DFT results

formula	space group	system	theory	result
Zn2Mg2SSe3	P3m1	-	B1WC	calculated smallest direct gap 2.575 eV
WTiS2Se2	P-3m1	external pressure of 6 GPa	LDA+SOC	density of states within about 0.2 eV of the Fermi level 0.330 states/eV per atom
PtRh	Pm-3m	-	LDA+SOC	density of states within about 0.2 eV of the Fermi level 1.775 states/eV per atom; mean Fermi velocity 2.832 10⁵ m/s
CuMgBa2	R3m	constrained to the Ba2MgPd lattice	r²SCAN	mean distance to the nearest neighbour 3.124 Å; mean distance from the Cu site to its 3 nearest neighbours 2.705 Å
Cd2Ge2AsP3	C2	+1% uniaxial strain along [100]	HSE06	calculated smallest direct gap 1.335 eV; energy relative to the unstrained cell 0.590 meV/atom; uniaxial stress, positive in tension 0.821 GPa
AlGaHgTeS2Se	P1	-	r2SCAN+D3(BJ)	mean electronic relative permittivity 6.881; long-wavelength refractive index (mean over directions) 2.623
PbSe2	I4/mcm	-	PBEsol	volume 26.1 Å³ per atom
KHS	P21/m	-	r²SCAN	static dielectric constant 5.8